First-principles data

When WF6 adsorbed on amorphous SiO2 with 4.1 Si-CH3 per nm² (coverage 0.69 per nm², intact) is calculated with HSE06-D3//r2SCAN+rVV10 (remark: not checked against measurements; one small patch, and a learned potential made the glass), the energy of adsorption, negative when adsorption is favorable is -0.54 eV.

We ran scalar-relativistic Hartree-Fock on an isolated pair of neutral Al and Cl atoms (lowest electronic state found, spin-unrestricted) (remark: unlike r2SCAN's) and found that its number of unpaired electrons (n$_{α}$ − n$_{β}$) at r = 0.6 Å is 0.00.

We ran r2SCAN on Mn at the La position in A-La$_{2}$O$_{3}$ (total magnetization (μB): 2 for q = +2, 3 for q = +1) (remark: one charge is never the lowest (negative U); such values missed their lab check) and found that its energy released on relaxing charge state +2 from the equilibrium geometry of charge state +1 to its own is 1.21 eV, its S (q = +2, from the q = +1 geometry) is 34, its accepting-mode phonon energy ħΩ for charge state +2, along the +2/+1 configuration coordinate is 31 meV, its energy released on relaxing charge state +1 from the equilibrium geometry of charge state +2 to its own is 1.38 eV, its S (q = +1, from the q = +2 geometry) is 39 and its accepting-mode phonon energy ħΩ for charge state +1, along the +2/+1 configuration coordinate is 31 meV.

We ran PBEsol on rhombohedral Rh$_{3}$Te$_{8}$ (R$\bar{3}$) (cell and coordinates from the r²SCAN meta-GGA) (remark: without dispersion, so weakly bound layers or chains may lie too far apart) and found that its ⟨v$_{F}$⟩ is 4.30 ×10⁵ m/s.

We ran TASK on r2SCAN geometries on Ge-doped In$_{2}$O$_{3}$ (Ia-3, 6.25% of In sites substituted, 1.9×10²¹ cm⁻³) (periodically repeated neutral dopants, site with 6 O neighbors and point symmetry -3, r2SCAN lattice constants of the pristine host, no SOC) (remark: the same calculation in HSE06 missed its lab check; another form is close in energy, and other methods may prefer it) and found that its band-filling shift of the absorption edge for as many electrons in the rigid bands of the dopant-free host is 1.623 eV, its optical effective mass of the undoped host in the rigid-band approximation at the same electron concentration is 0.461 m₀ and its unscreened plasmon energy of the undoped host at matched electron density in the rigid-band approximation (RBA) is 2.39 eV.

We ran r2SCAN on Mg-doped wurtzite ZnO with Mg on 66.7% of cation sites (Mg$_{32}$Zn$_{16}$O$_{48}$ SQS (one configuration), (0001) film strained biaxially by -2%, homogeneous +P to -P or reverse switching through the layered hexagonal structure) and found that its ½ΔP on switching, c-axis component is 87.6 μC/cm².

We ran r2SCAN+rVV10//rev-vdW-DF2 on Mo(C$_{2}$H$_{5}$)Cl$_{3}$ adsorbed on the Mo(110) surface (remark: the same calculation in rev-vdW-DF2 missed its lab check; a bond is so stretched that an adsorbate may be little more than its pieces) and found that its energy of formation from Mo(s), CH$_{4}$(g), HCl(g) and H$_{2}$(g) is -3.97 eV.

When the band of the Hf-N stretch of N bonded to two C and Hf (mixed with the rock of CH3 bonded to C; rock of CH3 bonded to N; the highest in wavenumber of 3 such; one mode per cell) at the reacting site after the step O-H* + Hf(NEtMe)4 → O-Hf(NEtMe)3* + HNEtMe on OH/H-terminated Ge(100)-(2×1) (one of each per dimer, all OH on the same side of the dimer row) (lateral cell size 1.3 nm²) is calculated with PBEsol (remark: not checked against measurements; the product may have lower forms; rough, from few k-points), the IR intensity per cell summed over both in-plane directions is 40 km/mol.

We ran PBE0-D3(BJ)//ωB97X-D3(BJ) on the reactant complex of the gas-phase reaction MoH2Cp2 + C6H5OH → MoH(OC6H5)Cp2 + H2 (singlet; second reactant: a molecular model of a phenolic hydroxyl; surface modeled: an oxidised carbon mask, or a resist) (remark: not checked against measurements) and found that its enthalpy relative to the separated reactants at 298 K is -38.6 kJ/mol.

When a Ru atom (in C8H10O2Ru; bonded to 6 C, and to 2 Al of the surface) of reacted tricarbonyl(2,3-dimethylbutadiene)ruthenium (split into C8H10O2Ru (on Al and Ru) and CO (on Ru)) on bare RuAl(110) (coverage 1.00 per nm²) is calculated with RPBE ΔSCF on r2SCAN+rVV10 geometries (remark: its lab check passed, but had no case like this; other products may be lower; less sure for a transition metal in a compound), the XPS chemical shift of Ru 3d5/2 from the substrate component is 1.07 eV.

We ran HISS on interstitial H near the orthorhombic Hf$_{0.5}$Zr$_{0.5}$O$_{2}$(100)/amorphous SiO$_{2}$ interface (within amorphous SiO$_{2}$, 2.8 Å off interface 2, attached to 1 O in charge state q = +1, to 1 Si and 1 Zr in charge state q = -1) (remark: one site in one model; its depth differs with its charge; the same calculation in HSE06 missed its lab check) and found that its E$_{t}$ − E$_{V}$ (+1/-1, o-Hf$_{0.5}$Zr$_{0.5}$O$_{2}$) is 4.36 eV.

We ran HSE06 on r2SCAN+rVV10 geometries on layered hexagonal (held flat) AlN with B on 25% of the cation sites, with the dopants filling whole columns along c (stress-free, Al36B12N48 cell) (remark: this method missed its lab check) and found that its calculated band-gap energy (counting any defect levels) is 2.87 eV.